First-principles data

Ga₄NbO₁₆Ta₃ in C2 / MACE-MPA-0 (machine-learned potential) / mean atomic volume 11.0 Å³ per atom
Ag₂Ca₃Mg in P4/mmm / PET-MAD-S 1.6 (machine-learned potential) / C44 23.53 GPa / Poisson's ratio (Voigt–Reuss–Hill average) 0.297 / polycrystalline longitudinal sound velocity 3.950 km s⁻¹ / isotropic aggregate V_S 2.122 km s⁻¹ / Debye temperature from elastic wave velocities 235.1 K
C₂WY in Pnma, substitutional boron on the carbon site (BC) (next to 2 W), 1/16 substitution / PET-OMAD-S (machine-learned potential) / substitution energy E_sub 0.44 eV
Fe₃MoZr₂ in R-3m, substitutional yttrium on the zirconium site (YZr), 1/12 substitution / N12 / density of states N(E) averaged over approximately E_F ± 0.4 eV 1.108 states/eV per atom / spin polarisation of the electronic states near the Fermi level -0.28 % / net spin magnetization integrated over the cell 0.113 μB / highest spin magnetic moment among all atomic sites 1.599 μB
Sr2MnS2F2 in P-4m2 / PBEsol+DMFT / largest paramagnetic-state d-shell local moment at long times 4.762 μB / largest instantaneous d-shell magnetic moment 4.787 μB
La₄Rh₃ in I-43d / r²SCAN+D3(BJ)-ATM / density of states N(E) averaged over approximately E_F ± 0.4 eV 0.551 states/eV per atom
Mg14GaSn in Amm2 / HSE03 / density of states N(E) averaged over approximately E_F ± 0.4 eV 0.344 states/eV per atom
CsF₆LiZr in P312, (11-20) slab, film 5.5 angstroms in thickness / DFT-PBEsol / IP 9.03 eV